Computed values

ωB97M-V//ωB97X-D3(BJ) gives gaseous InMe2(vinyl) (name: dimethyl(vinyl)indium) an In(5p) character of the attached electron's orbital at the anion's equilibrium geometry of 52 %, an In(5s) character of the attached electron's orbital at the anion's equilibrium geometry of 18 %, a C(2p) character of the attached electron's orbital at the anion's equilibrium geometry of 12 %, a H(1s) character of the attached electron's orbital at the anion's equilibrium geometry of 5 %, a proportion of the added electron's orbital lying outside the occupied shells of the free atoms at the optimized anion geometry of 9 % and a r$_{rms}$ of the extra electron's orbital in the relaxed anion of 2.3 angstrom. PBEsol ΔSCF on r2SCAN+rVV10 geometries predicts that a C atom (in C8H23N4Ti; bonded to 2 H and N, and to 3 W of the surface; one of 2 alike) of reacted Ti(NMe2)4 (split into C8H23N4Ti (on W) and H (on W)) on bare W(110) surface (coverage 0.88 per nm²) (remark: not checked against measurements; other products may be lower) has a Fermi-referenced C 1s BE plus the adsorbate-free surface's work function, minus the 1s BE of carbon bonded to 3 H and N in gas-phase TDMAT of -0.29 eV. HSE06 gives substitutional N at the O site in amorphous InGaZnO$_4$ quenched at 270 K/ps (at an O site originally bonded to Zn at 1.87 Å, Zn at 1.98 Å, In at 2.08 Å, In at 2.22 Å, Fermi level at the conduction band minimum, against ½N2 and ½O2) (remark: a learned potential made the glass; not checked against measurements, and a related check on crystals missed; one site in one model) a formation energy of the defect in the -1 charge state of 3.99 eV. r²SCAN predicts that an O atom (bonded to 2 In and 2 Zn; 3.52 Å from the defect) at interstitial H (charge -1; as H on metal; nearest metals In at 2.0 Å, In at 2.0 Å, Zn at 2.8 Å, In at 2.9 Å and In at 3.8 Å) in indium zinc oxide (amorphous, 1 In per 1 Zn) (remark: such values missed their lab check; a learned potential made the glass; usually not the lowest form at this charge) has an oxygen-17 quadrupolar coupling C_Q of -1.62 MHz and an electric field gradient asymmetry parameter of 0.88.